tetragonal Ca₄PdPt₃ (space group P4/mmm)
functional: r2SCAN meta-GGA
electrons per atom (filled shells, Pd 4d): 9.7
band centre from the Fermi level (filled shells, Pd 4d): -2.44 eV
electrons per atom (filled shells, Pt 5d): 9.5
band centre from the Fermi level (filled shells, Pt 5d): -2.50 eV